DFT results

compound  space group  method  density [g/cm³]  energy above competing phases [meV/atom]  cohesive energy [eV/atom]  experiment
BaCN<sub>2</sub>  Pnnm, No. 58  r2SCAN+rVV10  3.86  25  5.85  BaCN2 (orthorhombic, Pn21a or Pnma): density 3.11 g/cm³ (single crystal, X-ray density, X-ray diffraction)